Relaxed structures from a DFT study of Ti on Se's site in free-standing monolayer InSe

They can include metastable forms and reference structures, such as a clean host or a free molecule. Learned potentials proposed many of the starting structures, and made any amorphous part.

A slab (In72Se71Ti, charge -2, net moment 4 μB), relaxed in r2SCAN+rVV10:
144
Lattice="24.0428 0 0 -12.0214 20.8217 0 0 0 21" pbc="T T F"
Se 9.84 19.53 7.486
Se -9.756 19.559 7.638
Se 0.036 2.405 7.804
Se -1.985 5.829 7.917
Se 8.036 2.323 7.995
Se 12.043 2.315 8.022
Se 16.042 2.297 8.05
Se 3.981 2.354 8.004
Se 20.056 2.351 7.984
Se 6.016 5.792 7.998
Se 10.031 5.794 8.015
Se 14.041 5.784 8.027
Se 18.044 5.785 8.014
Se -4.002 9.247 8.028
Se 0.017 9.248 8.011
Se 4.007 9.228 8.029
Se 8.02 9.262 8.021
Se 12.031 9.263 8.019
Se 16.037 9.261 8.022
Se -5.997 12.716 8.015
Se -1.99 12.717 8.017
Se 2.014 12.718 8.028
Se 6.006 12.71 8.022
Se 10.02 12.734 8.002
Se 14.033 12.733 8
Se -7.983 16.176 7.993
Se -3.976 16.187 7.994
Se 0.02 16.193 8.033
Se 4.017 16.204 8.044
Se 7.975 16.174 8.032
Se 12.034 16.217 7.979
Se -5.956 19.675 7.986
Se -1.963 19.665 8.016
Se 1.999 5.705 8.058
Se 2.055 19.671 8.065
Se 6.088 19.706 8.076
In 12.069 20.661 8.523
In 10.007 17.489 9.135
In 4.002 0.025 9.206
In -9.99 17.437 9.202
In 8.043 0.015 9.277
In 12.053 0.003 9.303
In 20.286 0.052 9.259
In -1.932 3.509 9.31
In 5.991 3.462 9.263
In 10.027 3.471 9.283
In 14.049 3.465 9.306
In 18.081 3.456 9.293
In -3.948 6.899 9.277
In 0.001 6.9 9.279
In 3.972 6.886 9.295
In 8.004 6.935 9.284
In 12.035 6.944 9.291
In 16.059 6.938 9.293
In -5.991 10.405 9.3
In -1.982 10.389 9.287
In 2.006 10.39 9.298
In 5.997 10.394 9.299
In 10.022 10.426 9.286
In 14.037 10.428 9.287
In -8.001 13.885 9.282
In -3.993 13.88 9.282
In 0.009 13.872 9.298
In 4.014 13.882 9.3
In 8.01 13.874 9.294
In 12.027 13.915 9.259
In -5.987 17.364 9.252
In -1.992 17.353 9.29
In 2.018 17.353 9.322
In 6.017 17.398 9.317
In 4.085 20.818 9.352
In 1.923 3.373 9.507
In 22.914 0.39 10.923
In 3.948 0.084 12.01
In 6.006 3.472 12.045
In 12.019 13.934 12.04
In -6.021 17.382 12.032
In 10.028 17.522 11.965
In -10.09 17.574 12.005
In 8 0.02 12.059
In 12.005 0.002 12.086
In -1.647 3.083 12.14
In 10.03 3.474 12.066
In 14.038 3.469 12.089
In 18.06 3.462 12.073
In -3.915 6.823 12.068
In -0.006 6.838 12.071
In 3.963 6.854 12.078
In 8.008 6.943 12.068
In 16.057 6.946 12.076
In 12.035 6.954 12.074
In -5.988 10.4 12.084
In -1.989 10.37 12.071
In 1.992 10.359 12.082
In 5.996 10.398 12.084
In 10.022 10.438 12.071
In 14.035 10.443 12.073
In -8.027 13.935 12.062
In -4.008 13.881 12.068
In -0.006 13.857 12.083
In 3.994 13.857 12.084
In 8.016 13.907 12.073
In 1.992 17.34 12.107
In -2.019 17.35 12.077
In 5.97 17.365 12.103
In 3.995 20.807 12.139
In 7.802 20.812 12.11
In 1.59 3.12 12.417
Se 11.996 16.284 13.234
Ti 0.005 0.843 13.333
Se 4.072 2.325 13.337
Se 8.038 2.327 13.335
Se 20.031 2.314 13.324
Se -1.959 5.611 13.32
Se 1.987 5.697 13.333
Se 6.029 5.781 13.346
Se 10.029 5.796 13.338
Se 14.037 5.798 13.348
Se 18.046 5.787 13.346
Se -3.991 9.194 13.321
Se -0.007 9.197 13.341
Se 4.007 9.214 13.342
Se 8.028 9.265 13.343
Se 12.03 9.277 13.341
Se 16.028 9.27 13.35
Se -6.025 12.741 13.334
Se -2.018 12.701 13.343
Se 10.033 12.758 13.339
Se 14.014 12.768 13.334
Se -4.034 16.199 13.335
Se -8.085 16.289 13.256
Se 8.063 16.255 13.271
Se -6.047 19.691 13.278
Se -2.027 19.664 13.347
Se 10.002 19.789 13.329
Se -10.12 19.88 13.273
Se 12.025 2.319 13.358
Se 16.027 2.324 13.371
Se 1.993 12.689 13.352
Se 6.019 12.726 13.352
Se -0.025 16.175 13.358
Se 3.984 16.156 13.376
Se 1.957 19.653 13.382
Se 5.883 19.586 13.514

A slab (In72Se71Ti, charge -2), relaxed in r2SCAN+rVV10:
144
Lattice="24.0428 0 0 -12.0214 20.8217 0 0 0 21" pbc="T T F"
Se 9.853 19.484 7.308
Se -9.691 19.547 7.525
Se -0.012 2.382 7.774
Se 4.024 2.337 7.93
Se 8.067 2.317 7.995
Se 20.052 2.412 8.021
Se 1.985 5.714 8.034
Se -2.002 5.782 8.017
Se 6.018 5.798 7.999
Se 10.035 5.797 8.045
Se 0.01 9.238 8.039
Se 10.017 12.739 8.029
Se 14.035 12.732 8.029
Se -7.981 16.178 8.028
Se -3.952 16.173 8.019
Se 12.057 16.206 7.97
Se -5.906 19.656 7.969
Se -1.92 19.657 8.046
Se 12.065 2.313 8.06
Se 16.056 2.29 8.135
Se 14.041 5.784 8.082
Se 18.028 5.788 8.079
Se -4.006 9.242 8.077
Se 4.001 9.218 8.056
Se 8.017 9.267 8.051
Se 12.029 9.267 8.061
Se 16.031 9.265 8.074
Se -5.996 12.717 8.055
Se -1.982 12.706 8.063
Se 2.021 12.719 8.064
Se 6.002 12.704 8.057
Se 0.043 16.191 8.078
Se 4.039 16.223 8.107
Se 7.944 16.172 8.06
Se 2.113 19.678 8.145
Se 6.179 19.75 8.159
In 12.07 20.578 8.367
In 10.008 17.527 9.027
In 4.026 0.007 9.133
In 6.008 3.457 9.232
In -9.996 17.495 9.162
In 8.074 0.009 9.279
In 12.089 0.003 9.345
In 20.492 0.115 9.272
In 10.043 3.47 9.305
In -3.963 6.896 9.337
In -0.005 6.889 9.308
In 3.961 6.866 9.304
In 8.002 6.935 9.303
In 12.033 6.947 9.333
In -5.993 10.407 9.346
In -1.98 10.376 9.332
In 1.999 10.384 9.324
In 5.987 10.387 9.331
In 10.017 10.433 9.319
In 14.032 10.434 9.332
In -8.003 13.887 9.313
In -3.985 13.874 9.32
In 0.018 13.867 9.339
In 4.019 13.89 9.338
In 8.004 13.877 9.323
In 12.028 13.919 9.276
In -1.974 17.347 9.323
In -5.963 17.359 9.258
In 1.934 3.343 9.364
In -1.923 3.442 9.428
In 14.058 3.465 9.365
In 18.088 3.462 9.373
In 16.052 6.944 9.354
In 2.034 17.355 9.382
In 6.034 17.449 9.384
In 4.162 20.814 9.447
In 23.047 0.396 10.778
In 4.004 0.065 11.947
In 10.011 17.53 11.864
In 6.017 3.47 12.012
In -6.009 17.377 12.036
In -10.11 17.636 11.97
In 8.015 0.018 12.061
In 12.007 0.001 12.127
In 10.032 3.475 12.088
In 14.03 3.472 12.146
In -3.957 6.849 12.125
In -0.018 6.793 12.094
In 3.907 6.769 12.087
In 7.991 6.942 12.087
In 12.02 6.962 12.115
In 16.036 6.958 12.137
In -1.989 10.347 12.117
In 1.98 10.336 12.107
In -6.005 10.421 12.13
In 5.971 10.37 12.116
In 10.009 10.452 12.104
In 14.02 10.462 12.117
In -0.004 13.845 12.124
In 3.987 13.849 12.12
In -4.007 13.875 12.105
In 8.003 13.915 12.099
In -8.047 13.96 12.091
In 12.013 13.959 12.055
In -2.015 17.342 12.109
In 7.678 20.796 12.106
In 1.611 2.869 12.185
In 18.05 3.472 12.156
In 1.992 17.332 12.167
In 5.946 17.412 12.178
In 4.008 20.789 12.242
In -1.685 3.081 12.337
Se 1.937 5.484 13.249
Se -8.119 16.346 13.243
Se 11.981 16.348 13.194
Se -10.148 19.988 13.219
Ti -0.143 0.764 13.257
Se 4.079 2.301 13.272
Se 8.026 2.325 13.333
Se 6.01 5.756 13.345
Se 3.98 9.144 13.348
Se 8.092 16.29 13.258
Se -6.042 19.688 13.275
Se 10.063 19.821 13.263
Se 12.008 2.319 13.402
Se 16.007 2.331 13.44
Se 19.983 2.289 13.42
Se -1.996 5.658 13.377
Se 10.008 5.796 13.363
Se 14.012 5.808 13.402
Se 18.019 5.806 13.418
Se -4.013 9.222 13.376
Se 0 9.157 13.373
Se 8.018 9.26 13.37
Se 12.013 9.291 13.379
Se 16.01 9.294 13.398
Se -2.019 12.687 13.379
Se 1.993 12.663 13.387
Se 6.015 12.709 13.379
Se -6.046 12.773 13.372
Se 10.033 12.783 13.363
Se 13.995 12.8 13.368
Se 3.981 16.132 13.428
Se -4.041 16.197 13.364
Se -0.034 16.161 13.404
Se 1.936 19.645 13.443
Se -2.036 19.661 13.373
Se 5.822 19.551 13.692

A slab (In72Se71Ti, charge -2, net moment 4 μB), relaxed in r2SCAN+rVV10:
144
Lattice="24.0428 0 0 -12.0214 20.8217 0 0 0 21" pbc="T T F"
Se 0.045 2.278 7.747
Se 4.051 2.291 7.723
Se 1.986 5.886 7.716
Se -9.957 19.615 7.683
Se 9.906 19.61 7.681
Se 6.018 5.793 7.845
Se 4.004 9.294 7.835
Se 5.995 12.726 7.841
Se 7.972 16.165 7.83
Se 12.016 16.176 7.844
Se 8.039 2.319 7.886
Se 12.049 2.324 7.925
Se 10.044 5.78 7.889
Se 14.064 5.771 7.935
Se 8.023 9.249 7.861
Se 12.046 9.235 7.898
Se 16.056 9.222 7.934
Se -0.02 9.254 7.892
Se -6.007 12.692 7.921
Se -2.02 12.719 7.901
Se 1.982 12.736 7.876
Se 10.022 12.709 7.857
Se 14.04 12.697 7.884
Se -8.009 16.164 7.889
Se -4.016 16.191 7.89
Se -0.018 16.204 7.894
Se 3.984 16.203 7.875
Se -6.012 19.666 7.878
Se -2.004 19.672 7.888
Se 2.001 19.68 7.901
Se 6.002 19.678 7.888
Se 16.086 2.326 7.953
Se 20.138 2.333 7.992
Se -1.974 5.688 7.989
Se 18.08 5.755 7.963
Se -3.992 9.198 7.951
In 11.998 20.709 8.921
In 2.046 3.528 8.959
In 3.95 0.019 9.071
In 5.969 3.455 9.085
In 8.019 6.933 9.137
In 3.973 6.952 9.067
In 1.99 10.41 9.14
In 6.01 10.417 9.12
In 10.027 10.401 9.145
In 3.999 13.883 9.137
In 8.005 13.869 9.117
In 12.026 13.872 9.131
In -10.029 17.395 9.083
In 6.004 17.36 9.136
In 9.985 17.37 9.056
In 8.006 0.004 9.155
In 12.018 0.001 9.18
In 10.029 3.474 9.181
In 14.067 3.458 9.215
In 0.021 6.919 9.178
In 12.046 6.925 9.182
In 16.079 6.908 9.221
In -5.983 10.378 9.212
In -2.002 10.404 9.19
In 14.047 10.392 9.18
In -4.015 13.882 9.18
In -0.016 13.886 9.164
In 16.029 13.862 9.179
In -6.022 17.355 9.155
In -2.021 17.36 9.168
In 1.991 17.361 9.164
In 4.018 20.819 9.189
In 8.056 20.804 9.171
In 18.12 3.443 9.258
In -3.943 6.879 9.259
In -1.813 3.358 9.363
In 23.54 0.205 11.636
In 1.612 3.76 11.699
In 9.967 17.322 11.844
In 3.916 0.032 11.878
In 7.969 0.022 11.938
In 5.858 3.486 11.884
In 8.014 6.935 11.924
In 4.005 6.996 11.854
In 1.991 10.419 11.929
In 6.017 10.428 11.904
In 10.025 10.401 11.933
In 3.997 13.887 11.926
In 8 13.86 11.901
In 12.023 13.872 11.917
In -6.057 17.381 11.939
In 5.999 17.357 11.925
In 13.927 17.473 11.884
In 11.998 0.005 11.968
In 16.025 0 11.974
In 20.042 0.006 11.974
In 18.194 3.432 12.048
In 9.98 3.471 11.969
In 14.065 3.454 12.003
In -3.895 6.831 12.049
In -0.019 6.944 11.981
In 12.04 6.924 11.971
In 16.085 6.906 12.009
In -5.984 10.388 12
In -2.011 10.419 11.976
In 14.046 10.398 11.969
In -4.028 13.9 11.967
In -0.023 13.893 11.952
In 16.005 13.908 11.965
In -2.042 17.373 11.959
In 1.984 17.365 11.952
In -1.27 3.045 12.132
Se 11.989 16.206 13.145
Se 3.793 2.331 13.224
Se 12.001 2.319 13.239
Se 20.243 2.295 13.231
Se 7.899 2.35 13.18
Se -1.895 5.632 13.241
Se 5.977 5.794 13.156
Se 10.007 5.791 13.231
Se 2.075 5.897 13.207
Se 12.023 9.25 13.228
Se 0.003 9.286 13.235
Se 4.025 9.288 13.179
Se 8.006 9.254 13.194
Se -6.03 12.739 13.239
Se -2.023 12.747 13.241
Se 1.994 12.738 13.207
Se 6.004 12.725 13.197
Se 10.01 12.723 13.192
Se 14.01 12.725 13.229
Se -4.056 16.224 13.23
Se -0.029 16.212 13.223
Se 3.992 16.196 13.205
Se 7.993 16.156 13.172
Se -8.107 16.268 13.174
Se 9.967 19.535 13.207
Se 5.994 19.647 13.23
Se -6.083 19.711 13.179
Se -2.051 19.691 13.231
Se 1.98 19.67 13.24
Ti 1.295 1.506 13.319
Se 16.086 2.303 13.258
Se 14.04 5.778 13.263
Se 18.074 5.76 13.307
Se -3.977 9.22 13.26
Se 16.038 9.242 13.262
Se -10.104 19.792 13.269

A slab (In72Se71Ti, net moment 2 μB), relaxed in r2SCAN+rVV10:
144
Lattice="24.0428 0 0 -12.0214 20.8217 0 0 0 21" pbc="T T F"
Se 0.041 2.312 6.964
Se 20.016 2.297 7.136
Se -2.014 5.794 7.148
Se 3.934 2.329 7.25
Se 2 5.71 7.201
Se 18.014 5.788 7.221
Se -4.013 9.268 7.234
Se 0.003 9.297 7.172
Se -2.002 12.737 7.247
Se 12.025 16.179 7.235
Se -10.013 19.647 7.192
Se -5.986 19.649 7.202
Se 5.999 19.652 7.203
Se 10.03 19.665 7.199
Se 8.003 2.311 7.259
Se 12.014 2.319 7.278
Se 16.025 2.317 7.253
Se 6.009 5.777 7.252
Se 10.008 5.779 7.286
Se 14.014 5.782 7.273
Se 4.007 9.245 7.258
Se 8.01 9.244 7.285
Se 12.014 9.248 7.287
Se 16.022 9.254 7.271
Se -6.014 12.725 7.263
Se 2.012 12.735 7.25
Se 6.017 12.716 7.278
Se 10.016 12.714 7.279
Se 14.023 12.718 7.273
Se -8.013 16.19 7.256
Se -4.001 16.192 7.253
Se 0.006 16.2 7.255
Se 4.012 16.192 7.254
Se 8.023 16.19 7.257
Se -1.996 19.666 7.256
Se 2.003 19.667 7.251
In -1.931 3.408 8.32
In 20.037 0.002 8.447
In 0.019 0.103 8.407
In 0.018 6.948 8.371
In -8.007 20.817 8.443
In 5.95 3.438 8.489
In 14.029 3.465 8.545
In 18.071 3.461 8.476
In -3.993 6.926 8.451
In 3.953 6.896 8.468
In 16.028 6.934 8.532
In -6.011 10.411 8.533
In -1.993 10.411 8.495
In 1.994 10.412 8.503
In -8.016 13.886 8.54
In -4.006 13.884 8.53
In 0.005 13.886 8.525
In 4.012 13.885 8.536
In 8.018 13.888 8.548
In 12.02 13.887 8.54
In -10.027 17.367 8.505
In -6.008 17.361 8.516
In -2 17.353 8.529
In 2.012 17.355 8.529
In 6.019 17.362 8.515
In 10.037 17.375 8.499
In -4.016 20.811 8.517
In 0.005 20.819 8.536
In 4.022 20.814 8.51
In 1.856 3.403 8.647
In 9.997 3.459 8.552
In 7.994 6.926 8.552
In 12.013 6.933 8.558
In 6.002 10.4 8.55
In 10.011 10.407 8.56
In 14.021 10.409 8.553
In -1.522 3.205 11.096
In -0.02 6.965 11.15
In 20.089 0.022 11.229
In 0.096 0.443 11.241
In 19.995 6.926 11.238
In -8.031 20.762 11.224
In 12.033 -0.001 11.32
In 16.071 0.003 11.295
In 5.918 3.468 11.275
In 9.986 3.455 11.339
In 14.062 3.461 11.33
In 18.165 3.468 11.26
In 4.007 6.887 11.261
In 7.995 6.924 11.338
In 12.015 6.929 11.343
In 16.03 6.928 11.319
In -6.006 10.406 11.32
In -1.992 10.4 11.282
In 1.996 10.4 11.289
In 5.998 10.397 11.337
In 10.01 10.41 11.345
In 14.023 10.41 11.338
In -8.021 13.899 11.325
In -4.004 13.881 11.314
In 0.008 13.882 11.31
In 4.016 13.889 11.32
In 8.03 13.913 11.334
In 12.021 13.897 11.327
In -6.012 17.363 11.303
In -2 17.356 11.315
In 2.022 17.361 11.315
In 6.04 17.38 11.301
In 10.083 17.439 11.282
In 13.99 17.404 11.289
In -4.026 20.817 11.303
Ti 1.647 3.28 11.506
Se 3.785 2.304 12.407
Se 20.29 2.367 12.414
Se -1.964 5.647 12.362
Se 1.901 5.629 12.443
Se 10.166 19.827 12.441
Se 16.13 2.327 12.547
Se -10.085 19.754 12.509
Se 7.933 2.313 12.574
Se 12.029 2.315 12.592
Se 5.967 5.756 12.599
Se 10.001 5.772 12.614
Se 14.034 5.776 12.607
Se 18.058 5.764 12.571
Se -3.981 9.215 12.56
Se 0 9.203 12.551
Se 3.971 9.194 12.569
Se 8 9.24 12.614
Se 12.019 9.248 12.614
Se 16.039 9.243 12.597
Se -6.009 12.724 12.591
Se -1.995 12.705 12.575
Se 2.009 12.708 12.58
Se 6.017 12.727 12.596
Se 10.021 12.732 12.609
Se 14.024 12.731 12.603
Se -8.037 16.234 12.568
Se -4.009 16.197 12.584
Se 0.012 16.198 12.585
Se 4.036 16.211 12.583
Se 12.025 16.22 12.59
Se 8.068 16.261 12.565
Se -6.035 19.676 12.581
Se -2.008 19.675 12.584
Se 2.037 19.681 12.582
Se 6.079 19.704 12.561
In -0.226 3.908 14.036

A slab (In72Se71Ti, net moment 2 μB), relaxed in HSE06:
144
Lattice="24.2335 0 0 -12.1167 20.9868 0 0 0 21" pbc="T T F"
Se 0.031 2.338 6.874
Se 4.002 2.347 7.131
Se 20.188 2.316 7.109
Se -2.02 5.812 7.127
Se 2.031 5.766 7.103
Se 0.001 9.36 7.117
Se -10.091 19.815 7.128
Se -6.042 19.81 7.147
Se 6.036 19.804 7.145
Se 10.081 19.809 7.119
Se 8.075 2.333 7.193
Se 12.115 2.336 7.21
Se 16.156 2.332 7.193
Se 6.062 5.826 7.195
Se 10.096 5.829 7.215
Se 14.134 5.828 7.214
Se 18.167 5.827 7.174
Se -4.044 9.328 7.182
Se 4.04 9.316 7.197
Se 8.079 9.322 7.215
Se 12.116 9.324 7.222
Se 16.153 9.324 7.215
Se -6.066 12.822 7.208
Se -2.025 12.83 7.186
Se 2.021 12.829 7.185
Se 6.059 12.814 7.207
Se 10.097 12.819 7.211
Se 14.134 12.821 7.212
Se -8.086 16.323 7.194
Se -4.041 16.319 7.188
Se -0.003 16.322 7.19
Se 4.033 16.314 7.188
Se 8.075 16.314 7.187
Se 12.117 16.314 7.173
Se -2.017 19.82 7.189
Se 2.012 19.818 7.188
In -0.006 0.109 8.261
In -1.921 3.411 8.288
In 0.044 6.988 8.286
In 4.044 0.026 8.357
In 6.003 3.466 8.405
In 18.211 3.482 8.406
In 3.983 6.946 8.384
In -4.016 6.972 8.383
In -2.009 10.488 8.415
In 2.01 10.489 8.418
In -4.041 13.994 8.446
In -0.001 13.991 8.439
In 4.038 13.988 8.447
In -10.111 17.517 8.42
In -6.062 17.5 8.429
In -2.024 17.489 8.442
In 2.018 17.488 8.442
In 6.055 17.491 8.427
In 10.103 17.506 8.408
In -4.049 20.981 8.429
In -0.003 20.983 8.449
In 4.042 20.976 8.428
In 8.067 20.979 8.372
In 1.908 3.419 8.524
In 10.085 3.491 8.46
In 14.142 3.491 8.459
In 8.068 6.986 8.462
In 12.114 6.989 8.471
In 16.161 6.987 8.456
In -6.056 10.49 8.457
In 6.053 10.482 8.46
In 10.094 10.491 8.47
In 14.135 10.494 8.47
In -8.083 14.001 8.459
In 8.076 13.993 8.456
In 12.115 14 8.454
In -0.026 0.346 11.105
In -1.575 3.129 11.093
In 0.028 7.001 11.077
In 4.012 0.011 11.156
In 8.051 0.002 11.23
In 5.978 3.493 11.208
In 18.284 3.483 11.203
In 4.045 6.956 11.196
In 20.161 6.973 11.184
In -2.011 10.477 11.215
In 2.011 10.477 11.219
In -4.042 13.994 11.245
In -0.001 13.986 11.238
In 4.038 13.988 11.245
In -6.072 17.509 11.228
In -2.028 17.493 11.242
In 2.021 17.491 11.241
In 6.065 17.499 11.227
In 10.129 17.547 11.206
In -10.145 17.571 11.218
In -0.003 20.984 11.247
In 4.058 20.983 11.228
In 8.089 20.983 11.171
In 10.077 3.488 11.26
In 14.166 3.487 11.259
In 8.072 6.988 11.26
In 12.117 6.988 11.271
In 16.164 6.982 11.257
In -6.053 10.488 11.258
In 6.052 10.483 11.259
In 10.095 10.496 11.27
In 14.138 10.497 11.269
In -8.092 14.021 11.259
In 8.084 14.011 11.256
In 12.116 14.013 11.255
Ti 1.746 3.307 11.413
Se -1.946 5.648 12.243
Se 3.9 2.335 12.407
Se 20.391 2.344 12.361
Se 1.946 5.71 12.402
Se 10.184 19.934 12.377
Se -10.206 19.971 12.385
Se 8.019 2.337 12.477
Se 12.123 2.331 12.5
Se 16.235 2.335 12.467
Se 6.032 5.813 12.494
Se 10.09 5.821 12.518
Se 14.149 5.82 12.516
Se 18.206 5.802 12.492
Se -4.013 9.283 12.479
Se -0.004 9.266 12.453
Se 4.013 9.282 12.477
Se 8.071 9.321 12.518
Se 12.118 9.325 12.521
Se 16.166 9.317 12.512
Se -6.064 12.83 12.5
Se -2.02 12.803 12.484
Se 2.015 12.804 12.487
Se 6.058 12.826 12.502
Se 10.099 12.838 12.511
Se 14.132 12.838 12.513
Se -4.055 16.33 12.49
Se -0.004 16.32 12.491
Se 4.047 16.326 12.49
Se -8.118 16.381 12.476
Se 8.107 16.368 12.474
Se 12.112 16.36 12.491
Se -6.104 19.843 12.471
Se -2.037 19.828 12.49
Se 2.031 19.827 12.49
Se 6.089 19.834 12.476
In -0.146 4.28 14.126

A slab (In72Se71Ti, charge +2, net moment 4 μB), relaxed in HSE06:
144
Lattice="24.2335 0 0 -12.1167 20.9868 0 0 0 21" pbc="T T F"
Se -9.922 19.725 7.545
Se 9.924 19.725 7.546
Se 0.001 2.398 7.598
Se 12.117 16.298 7.845
Se -5.997 19.803 7.836
Se 5.998 19.804 7.836
Se 4.076 2.344 7.864
Se 8.094 2.34 7.902
Se 12.117 2.338 7.924
Se 16.14 2.34 7.901
Se 20.158 2.344 7.866
Se 6.074 5.844 7.909
Se 10.102 5.84 7.932
Se 14.132 5.84 7.933
Se 18.16 5.845 7.909
Se -4.035 9.319 7.936
Se 0 9.337 7.898
Se 4.035 9.32 7.936
Se 8.076 9.334 7.94
Se 12.117 9.332 7.938
Se 16.157 9.334 7.94
Se -6.052 12.811 7.929
Se -2.017 12.811 7.927
Se 2.017 12.811 7.927
Se 6.052 12.811 7.928
Se 10.093 12.818 7.915
Se 14.141 12.818 7.915
Se -8.049 16.293 7.887
Se -4.015 16.302 7.893
Se 0 16.311 7.913
Se 4.016 16.303 7.892
Se 8.05 16.294 7.887
Se -2.005 19.817 7.905
Se 2.006 19.817 7.905
Se -2.02 5.826 7.967
Se 2.02 5.826 7.965
In 12.118 20.887 8.291
In 1.995 3.432 9.02
In 22.24 3.431 9.02
In -10.085 17.503 9.005
In 10.086 17.503 9.006
In -8.038 20.953 9.007
In 8.039 20.952 9.008
In 8.105 0.005 9.147
In 16.129 0.005 9.147
In -6.02 17.482 9.12
In 6.02 17.482 9.119
In 12.117 0.004 9.173
In 6.103 3.522 9.153
In 10.108 3.509 9.181
In 14.126 3.509 9.181
In 18.13 3.523 9.154
In 0 7.048 9.183
In 4.076 7.002 9.188
In 8.092 7.006 9.19
In 12.117 7.003 9.195
In 16.141 7.006 9.19
In 20.157 7.002 9.189
In -6.055 10.487 9.199
In -2.013 10.49 9.188
In 2.013 10.49 9.188
In 6.055 10.488 9.198
In 10.098 10.491 9.192
In 14.135 10.491 9.192
In -4.03 13.984 9.176
In 0 13.985 9.18
In 4.03 13.984 9.175
In 8.07 13.967 9.171
In 12.117 13.967 9.151
In 16.163 13.967 9.172
In -2.011 17.484 9.163
In 2.011 17.484 9.163
In 12.116 20.582 11.055
In 4.082 0.047 11.812
In 20.151 0.046 11.813
In 10.136 17.494 11.837
In 14.097 17.494 11.836
In 8.084 0.014 11.949
In 16.15 0.014 11.949
In -1.819 3.315 11.893
In 1.822 3.317 11.891
In -6.042 17.51 11.915
In 6.042 17.51 11.914
In 12.117 0.005 11.974
In 6.081 3.537 11.954
In 10.1 3.507 11.984
In 14.134 3.507 11.985
In 18.152 3.537 11.954
In 0 7.004 11.968
In 4.054 6.965 11.985
In 8.089 7.009 11.994
In 12.117 7.005 11.997
In 16.144 7.009 11.994
In 20.18 6.965 11.986
In -6.051 10.49 12.003
In -2.011 10.482 11.992
In 2.011 10.482 11.992
In 6.051 10.49 12.002
In 10.097 10.501 11.995
In 14.136 10.501 11.995
In -8.085 14.001 11.971
In -4.036 13.996 11.976
In 0 13.988 11.98
In 4.037 13.996 11.975
In 8.085 14.001 11.97
In 12.116 13.977 11.954
In -2.019 17.491 11.965
In 2.02 17.491 11.965
Se -10.28 20.089 12.974
Se 10.279 20.089 12.974
Se 3.971 2.331 13.099
Se 20.262 2.331 13.098
Se -1.98 5.672 13.101
Se 1.981 5.672 13.102
Se -8.135 16.42 13.145
Se 8.134 16.419 13.145
Se 8.057 2.332 13.223
Se 12.117 2.333 13.235
Se 16.176 2.332 13.223
Se 10.096 5.832 13.249
Se 14.137 5.832 13.249
Se -4.023 9.295 13.245
Se 4.023 9.295 13.244
Se -6.068 12.849 13.235
Se -2.023 12.821 13.234
Se 2.024 12.821 13.234
Se 6.068 12.848 13.234
Se 10.104 12.858 13.237
Se 14.129 12.858 13.237
Se -4.063 16.343 13.213
Se 0 16.329 13.223
Se 4.063 16.343 13.213
Se 12.116 16.39 13.154
Se -2.035 19.827 13.217
Se 2.035 19.827 13.216
Se 6.116 19.85 13.158
Se -6.116 19.85 13.158
Se 6.063 5.824 13.253
Se 18.17 5.824 13.254
Se 0 9.299 13.262
Se 8.078 9.337 13.253
Se 12.117 9.342 13.251
Se 16.155 9.338 13.254
Ti 0.001 1.079 13.455
